{"compound": "FeAu₃Cl₆", "space_group": "R-3, No. 148", "method": "r2SCAN+U+rVV10", "mass density [g/cc]": 6.21}
{"compound": "CaNiSi₂", "space_group": "Cmcm, No. 63", "method": "r²SCAN", "mass density [g/cc]": 3.86, "signed distance to the hull of all other phases (positive above) [meV per atom]": -12, "cohesive energy (E_coh) [eV per atom]": 4.63, "N(EF) [per eV per atom]": 0.39}
{"compound": "AgAlSiTe₄", "space_group": "I-4, No. 82", "method": "r²SCAN", "mass density [g/cc]": 5.11, "signed distance to the hull of all other phases (positive above) [meV per atom]": 42, "cohesive energy (E_coh) [eV per atom]": 3.14}
{"compound": "Cs₂HgCrCl₆", "space_group": "I4/mmm, No. 139", "method": "r2SCAN+U+rVV10", "mass density [g/cc]": 4.28, "signed distance to the hull of all other phases (positive above) [meV per atom]": 57}